At the r2SCAN+rVV10 level, C18H17ClFNOS in P21, no. 4 shows a per-atom electron population of the occupied N(2p) states of 3.7, an occupied N 2p band centre relative to the VBM of -5.21 eV, a per-atom electron population of the occupied S(3p) states of 4.0, an occupied S 3p band centre relative to the VBM of -2.56 eV, a per-atom electron population of the occupied Cl(3p) states of 5.0 and an occupied Cl 3p band centre relative to the VBM of -4.09 eV.